Within r²SCAN, a neutral Nb vacancy in TiNb2Ge6 (space group C222) (36-atom cell) is found to have an average outward displacement of the defect's nearest neighbors of -0.058 Å and a largest displacement of a host atom of 0.149 Å.

Within r²SCAN, Fe3Co2 (110) (space group P4/mmm) (4.0 Å thick layer) is found to have a net magnetization of 2.5 μB/atom.

Within HISS, Li3CeSb2 (space group P-3m1) is found to have a maximum atom-resolved spin moment of 1.001 μ_B.

Zr8Si (001) (space group I4/mmm) (6.3 Å thick layer) was studied in GGA-PBEsol, where its work function Φ equals 3.7 eV.

A neutral Rh vacancy (site 2 of 3) in La2Rh4GaSn3 (space group P-4m2) (30-atom cell) was studied in HSE, where its density of states N(E) averaged over approximately EF ± 0.4 eV equals 0.486 states/eV per atom.

Within HISS, YIr2P2 (100) (space group P4/nmm) (6.1 Å thick layer) is found to have a work function Φ of 4.3 eV.

Within AM05, Ru4Co3NiAl8 (space group I4/mmm) is found to have a computed energy band gap of 0.0 eV.

CsNaCuP (space group P21/m) was studied in DFT-LDA, where its volume per atom equals 26 Å³/atom.